Calculated properties

With r2SCAN meta-GGA, we obtain for tetragonal Sr2ZnSbO6 [I4/m] an ε′(633 nm) of 0.91 and an imaginary part of the dielectric function at 633 nm of 0.57.

Calculations on CaRhGa3 [I4mm] with r2SCAN meta-GGA yield an ε′(633 nm) of -16 and an imaginary part of the dielectric function at 633 nm of 16.

With r2SCAN meta-GGA, we obtain for monoclinic La3Ni2Au4 [C2/m] an ε′(633 nm) of -2.6 and an imaginary part of the dielectric function at 633 nm of 15.

Calculations on hexagonal NbRuB [P-62m] with r2SCAN meta-GGA yield an ε′(633 nm) of 15 and an imaginary part of the dielectric function at 633 nm of 31.

Calculations on rhombohedral Sc4Hf3NbN8 [R-3m] with r2SCAN meta-GGA yield an ε′(633 nm) of -7.4 and an imaginary part of the dielectric function at 633 nm of 2.5.

With r2SCAN meta-GGA, we obtain for Mg8NiIr2 [C2/m] an ε′(633 nm) of -9.1 and an imaginary part of the dielectric function at 633 nm of 16.

Calculations on CaAg3O4 [Pm-3n] with r2SCAN meta-GGA yield an ε′(633 nm) of 3.1 and an imaginary part of the dielectric function at 633 nm of 0.94.

With r2SCAN+rVV10, we obtain for AgBiIn4Se8 [R3m] an ε′(633 nm) of 12 and an imaginary part of the dielectric function at 633 nm of 3.2.

With r2SCAN meta-GGA, we obtain for ZrPd6Zn5 [Cmmm] an ε′(633 nm) of -0.68 and an imaginary part of the dielectric function at 633 nm of 25.

Calculations on tetragonal ZrPd2 [I4/mmm] with r2SCAN meta-GGA yield an ε′(633 nm) of 8.3 and an imaginary part of the dielectric function at 633 nm of 9.6.

Calculations on tetragonal SrPdAl [P4/nmm] with r2SCAN meta-GGA yield an ε′(633 nm) of -11 and an imaginary part of the dielectric function at 633 nm of 14.

Calculations on La5In3O [I4/mcm] with r2SCAN meta-GGA yield an ε′(633 nm) of -1.9 and an imaginary part of the dielectric function at 633 nm of 15.

Calculations on tetragonal Sc2AuZn [P4/mmm] with r2SCAN meta-GGA yield an ε′(633 nm) of -0.55 and an imaginary part of the dielectric function at 633 nm of 11.

With r2SCAN meta-GGA, we obtain for tetragonal Ti2Ga3 [P4/m] an ε′(633 nm) of 3.8 and an imaginary part of the dielectric function at 633 nm of 20.

Calculations on orthorhombic MoAlSi [Fdd2] with r2SCAN meta-GGA yield an ε′(633 nm) of 11 and an imaginary part of the dielectric function at 633 nm of 23.

With r2SCAN meta-GGA, we obtain for MnIr2Pt [P4/mmm] an ε′(633 nm) of -11 and an imaginary part of the dielectric function at 633 nm of 29.